TaScBa$_{2}$O$_{6}$ (P4/mmm, #123), +0.5% biaxial strain parallel to (110) by GGA-PBE => strain normal to the (110) plane -0.295 %